Compound, Symmetry, System, Method, Remark, Highest phonon wavenumber at q = 0 (without LO–TO splitting) [cm-1]
beta-Cu2HgI4, I-42m, -3% uniaxial strain along [001], r2SCAN meta-GGA, without LO-TO splitting, 133
InSiTe3, P-31m, -, rVV10, without LO-TO splitting, 455